Calculated properties

According to r2SCAN+rVV10, tetragonal Mg18LuLiSe16S4 in P4/mmm has a total magnetic moment per atom of 0.00 μ_B/atom.
According to r2SCAN+rVV10, tetragonal CdHg2MgTe4 in I-42m has a total magnetic moment per atom of 0.00 μ_B/atom.
At the r2SCAN+rVV10 level, Zn2GeTe4 in I-4 shows a total magnetic moment per atom of 0.00 μ_B/atom.
According to HSE06, K7GeO4(PO4) in P21 has a total magnetic moment per atom of 0.00 μ_B/atom.
According to r²SCAN, orthorhombic NiSr2H4 in Pnma has a total magnetic moment per atom of 0.00 μ_B/atom.
At the r2SCAN+rVV10 level, ullmannite-type PdSbTe shows a total magnetic moment per atom of 0.00 μ_B/atom.
According to r2SCAN+rVV10, rhombohedral VLiO3 in R3c has a total magnetic moment per atom of 0.00 μ_B/atom.
According to r2SCAN+U, orthorhombic Cu10SrO6 in C222 has a total magnetic moment per atom of 0.00 μ_B/atom.